First-principles data

Formula	Symmetry	System	Theory	Remark	Result
Ba2AuSn3	Fmmm	Pd substituting for Au, 1 in 4	r²SCAN	-	density of states within about 0.4 eV of the Fermi level 0.388 states/eV per atom
HfZrTi4N6	P3m1, trigonal	O_N center (site 2 of 6), 1 out of 24	GGA-PBEsol	-	density of states within about 0.4 eV of the Fermi level 0.391 states/eV per atom
SrCuBi	P4/nmm, tetragonal	Ba_Sr center, doped with 25% barium	GGA-PBEsol	-	density of states within about 0.4 eV of the Fermi level 0.152 states/eV per atom
Ta3Mo	I4/mmm, tetragonal	-	HSE	-	density of states within about 0.4 eV of the Fermi level 0.874 states/eV per atom
nickel monoboride	Cmcm, orthorhombic	Ga_Ni center, 1 out of 12	r²SCAN	-	density of states within about 0.4 eV of the Fermi level 0.362 states/eV per atom
V3B2	P4/mbm	Co substituting for V (12-fold site), 1 in 18	r²SCAN	-	density of states within about 0.4 eV of the Fermi level 0.372 states/eV per atom; spin polarisation near the Fermi level 4.70 %; net spin moment of the cell 2.114 μB; largest spin moment on one atom 1.575 μB
ZrReSe4	P-1, triclinic	Se_i^× center, 36-atom simulation cell	HSE06+D3(BJ)	-	density of states within about 0.4 eV of the Fermi level 0.262 states/eV per atom
Au2Zn3Sn2	P63/mmc	-	vdW-DF3-opt2	-	density of states within about 0.4 eV of the Fermi level 0.333 states/eV per atom
Cr8N	P42/mnm, tetragonal	-	r²SCAN	doubtful: the cells may be in different spin or electronic states, so their differences needn't come from the stated change	density of states within about 0.4 eV of the Fermi level 0.878 states/eV per atom
Y12Ni6Sn	Im-3	Ag substituting for Ni, 1 in 12	r2SCAN+rVV10	-	density of states within about 0.4 eV of the Fermi level 0.780 states/eV per atom
TaPd5Zn4	P4/mmm, tetragonal	-	r2SCAN+D3(BJ)	-	density of states within about 0.4 eV of the Fermi level 0.318 states/eV per atom
Ti4Nb4Si5Ge3	Pm, monoclinic	-	r2SCAN+SOC	-	density of states within about 0.4 eV of the Fermi level 0.496 states/eV per atom
TiNiSi	P-62m, hexagonal	V_Ni^× center, 27-atom simulation cell	HLE17	-	density of states within about 0.4 eV of the Fermi level 0.767 states/eV per atom
Y8ZnAs3Te4	R-3m	Si substituting for As, 1 in 6	LDA	-	density of states within about 0.4 eV of the Fermi level 0.451 states/eV per atom
La8CoCu2	C2/m, monoclinic	-	HSE	-	density of states within about 0.4 eV of the Fermi level 0.888 states/eV per atom
Ba2SrMgO	P4/mmm, tetragonal	Y_Ba center, 1 out of 12	HSE03	-	density of states within about 0.4 eV of the Fermi level 0.670 states/eV per atom
SiSn	Pmna, orthorhombic	Al_Sn center, 1 out of 16	GGA-PBEsol	-	density of states within about 0.4 eV of the Fermi level 0.127 states/eV per atom
VMo2TaS8	Pmm2, orthorhombic	In_Mo center (site 2 of 2), 1 out of 4	HSE	-	density of states within about 0.4 eV of the Fermi level 0.249 states/eV per atom
Mg4CuGa	I422, tetragonal	In_Mg center, 1 out of 16	HISS	-	density of states within about 0.4 eV of the Fermi level 0.314 states/eV per atom
GeSi11C2	R3m, rhombohedral	O_C center (site 1 of 2), 1 out of 6	GGA-PBEsol	-	density of states within about 0.4 eV of the Fermi level 0.176 states/eV per atom
Nb2Pd9Sb	P4/mmm	neutral C interstitial, 24-atom cell	r2SCAN-L	-	density of states within about 0.4 eV of the Fermi level 0.649 states/eV per atom
Te3Se4	C2/m, monoclinic	V_Te^× center (site 2 of 2), 35-atom simulation cell	rVV10	-	density of states within about 0.4 eV of the Fermi level 0.364 states/eV per atom
SnPt3Se8	P-3m1	Nb substituting for Pt (site 1 of 2), 1 in 9	HISS	-	density of states within about 0.4 eV of the Fermi level 0.108 states/eV per atom
MnAl12	Im-3, cubic	Re_Mn center, 1 out of 4	HSE	-	density of states within about 0.4 eV of the Fermi level 0.222 states/eV per atom
MnFeRh4Al2	P4/mmm, tetragonal	Mg_Mn center, 1 out of 4	BEEF-vdW	-	density of states within about 0.4 eV of the Fermi level 0.416 states/eV per atom; spin polarisation near the Fermi level -17.94 %; net spin moment of the cell 31.05 μB; largest spin moment on one atom 3.661 μB
divanadium phosphide	Pnma, orthorhombic	-	WC	-	density of states within about 0.4 eV of the Fermi level 0.829 states/eV per atom
IrPdNi4Ge4Si2	I4mm, tetragonal	-	GGA-PBEsol	-	density of states within about 0.4 eV of the Fermi level 0.482 states/eV per atom; shear modulus (Hill average) 53.18 GPa; Young's modulus (Hill average) 143.7 GPa; highest zone-centre vibration of the computed cell 382.0 cm⁻¹; energy of mixing from PdNi2Ge2Si and IrNi2Ge2Si in the P4mm structure -3.826 meV/atom; Poisson's ratio (Hill average) 0.351
TiPd6In	P4/mmm	-	GGA-PBEsol	-	density of states within about 0.4 eV of the Fermi level 0.526 states/eV per atom
NbWIrO9	P3, trigonal	Nb_i^× center, 36-atom simulation cell	GGA-PBEsol	-	density of states within about 0.4 eV of the Fermi level 0.357 states/eV per atom
ZrAg5	C2/m, monoclinic	Au_Ag center (next to 12 Ag), 1 out of 30	SOGGA11	-	density of states within about 0.4 eV of the Fermi level 0.446 states/eV per atom
Pt7Cu2	P-31m, trigonal	Ag_Cu center, 1 out of 6	r²SCAN	-	density of states within about 0.4 eV of the Fermi level 1.018 states/eV per atom
Ta2MoCN2	Pm, monoclinic	-	LDA	-	density of states within about 0.4 eV of the Fermi level 0.208 states/eV per atom